Simulation summary

compound, space group, theory, remark, excess enthalpy over a mechanical mixture of P4/mmm Pb3SnS4 and P4/mmm Pb3SnTe4 [meV per atom]
Pb3 S3 Sn1 Te1, "P4/mmm, no. 123", MACE-MPA-0 (machine-learned potential), doubtful: the cell and its end members may not have kept one structure, 27.22